{"compound": "CoPtSn4", "space_group": "P4/mmm", "method": "r2SCAN meta-GGA", "remark": "metallic, and in good metals electrons carry most of the heat", "Pugh's ratio B/G": 2.70, "speed of sound (longitudinal) [km s⁻¹]": 4.06, "shear wave velocity [km s⁻¹]": 2.02, "mean sound velocity v_m [km s⁻¹]": 2.27, "characteristic Debye temperature Θ [K]": 245, "amorphous limit of the lattice thermal conductivity [W/(m·K)]": 0.59}
{"compound": "ScHf2Cu4Ge4", "space_group": "#71", "method": "r2SCAN meta-GGA", "NN Cu–Ge separation [Å]": 2.38, "NN Sc–Ge separation [Å]": 2.79, "NN Hf–Ge separation [Å]": 2.88}
{"compound": "SnW2O8", "space_group": "#13", "method": "r2SCAN + spin-orbit coupling", "SOC-corrected r2SCAN band gap [eV]": 3.31}
{"compound": "Cs3Rb(TeO3)2", "space_group": "#164", "method": "r2SCAN+rVV10 shifted to the HSE06 gap", "energy at which direct absorption first reaches 1 per micrometre [eV]": 4.81, "theoretical absorption threshold measured from the band-gap energy [eV]": 0.16, "energy at which direct absorption first reaches 10 per micrometre [eV]": 4.85, "direct contribution to the absorption coefficient at 589 nm [per μm]": 0.00, "photovoltaic efficiency limit of a 0.5 μm film from direct optical transitions [%]": 0.0}
{"compound": "benitoite-type KMgP3O9", "method": "r2SCAN meta-GGA", "band gap pressure coefficient [meV/GPa]": 60.3, "theoretical V(dE_g/dV) [eV]": -3.86, "theoretical logarithmic volume derivative of the minimum direct bandgap [eV]": -4.33, "bulk modulus under hydrostatic loading [GPa]": 64.0}
{"compound": "La5IrGe2", "space_group": "#55", "method": "r2SCAN meta-GGA", "net spin magnetisation including spin-orbit coupling [μB per formula unit]": 0.75}
{"compound": "CsRb2KBr4", "space_group": "#10", "method": "r2SCAN+rVV10", "ΔE_hull [meV atom⁻¹]": 26, "atomization energy per atom [eV/atom]": 3.14, "calculated density [g/cm^3]": 3.38}
{"compound": "Nb2MoO6", "space_group": "#13", "method": "r2SCAN+U", "electron effective mass at 17° from the normal to the ab plane [m0]": 1.2, "electron effective mass along a direction 17° from [100] [m0]": 2.1, "m_e* along b [m0]": 7.8}